First-principles data

At the r2SCAN+rVV10 level, La6In2CO (Fm-3m) shows a density of states within about 0.4 eV of the Fermi level of 0.507 states/eV per atom.
According to r2SCAN-L, AgTeF6 (Fm-3m) has a density of states within about 0.4 eV of the Fermi level of 0.172 states/eV per atom.
At the rVV10 level, a neutral vacant Se site (VSe) (next to 2 Co and 2 Ti) in Co2TiSe3 (P2_1/m) (24-atom cell) shows a density of states within about 0.4 eV of the Fermi level of 0.919 states/eV per atom, a spin polarisation near the Fermi level of -17.14 %, a net spin moment of the cell of 7.214 μB and a largest spin moment on one atom of 1.203 μB.
At the BEEF-vdW level, Ti4C2SnPb (P2/m) shows a density of states within about 0.4 eV of the Fermi level of 0.661 states/eV per atom and an energy of mixing from Ti2CSn and Ti2CPb in the R-3m structure of 3.990 meV/atom.